Computed values

gaseous PtHMe(cod) (name: (1,5-cyclooctadiene)hydrido(methyl)platinum) was studied in ωB97M-V//ωB97X-D3(BJ) (remark: the ion is at best metastable), where its weight of C-centered 2p orbitals in the relaxed anion's excess-electron orbital equals 59 %, its weight of Pt-centered 5d orbitals in the relaxed anion's excess-electron orbital equals 15 %, its weight of H-centered 1s orbitals in the relaxed anion's excess-electron orbital equals 9 %, its fraction of the excess-electron orbital not spanned by the occupied free-atom shells at the anion equilibrium geometry equals 14 % and its √⟨r²⟩ of the excess-electron orbital at the anion's equilibrium structure equals 2.4 Å.